Computed values

[HSE06 (partly with r2SCAN force constants) + T-matrix and Boltzmann transport] β-SiC, boron substituting for carbon (BC), charge -1, no free-carrier scattering, 1e20 defects/cm³ (remark: the same calculation in r2SCAN missed its lab check on dopants that give free carriers; the defect's scattering is probably a little low; the change in the bonds probably reaches beyond the atoms calculated): average phonon-defect scattering rate at 2 THz due to force-constant changes only = 0.013 ns⁻¹, average phonon-defect scattering rate at 3 THz due to force-constant changes only = 0.068 ns⁻¹, average phonon-defect scattering rate at 4 THz due to force-constant changes only = 0.23 ns⁻¹, average phonon-defect scattering rate at 6 THz due to force-constant changes only = 1.6 ns⁻¹, average phonon-defect scattering rate at 8 THz due to force-constant changes only = 10 ns⁻¹, average phonon-defect scattering rate at 12 THz due to force-constant changes only = 20 ns⁻¹